{"formula": "Te3As4", "sg": "R-3m", "xc": "BEEF-vdW", "remark": "doubtful", "density of states within about 0.4 eV of the Fermi level [states/eV per atom]": 0.200}
{"formula": "Bi2InS4I", "sg": "C2/m", "xc": "r²SCAN", "volume [Å³/atom]": 28}
{"formula": "SnBiTe3 (tin bismuth telluride)", "sg": "P-31m", "xc": "r²SCAN+D3(BJ)", "density [g/cm³]": 6.523, "mean distance to the nearest neighbour [Å]": 2.843, "lattice constant a [Å]": 7.503, "lattice constant c [Å]": 7.419, "mean distance from the Sn site to its 4 nearest neighbours [Å]": 2.757}
{"formula": "intermetallic Mo2IrCo5", "sg": "Amm2", "xc": "rev-vdW-DF2", "density of states within about 0.2 eV of the Fermi level [states/eV per atom]": 0.854, "spin polarisation near the Fermi level [%]": 2.14, "largest spin moment on one atom [μB]": 0.555}
{"formula": "CaCuOTe", "sg": "P4/nmm", "xc": "r²SCAN", "volume [Å³/atom]": 23}
{"formula": "cubic perovskite PbVO3", "xc": "GGA-PBEsol", "net moment [μB/atom]": 0.1}
{"formula": "Cd3Zn3SSe5", "sg": "Cm", "xc": "BLYP+D3", "remark": "doubtful: it includes the strain energy of another functional's geometry", "energy of formation [eV/atom]": -0.8}
{"formula": "C8H14O4", "sg": "P1", "case": "(010) in-plane biaxial strain of -1%", "xc": "r²SCAN+D3(BJ)", "mean in-plane stress, positive in tension [GPa]": -0.162}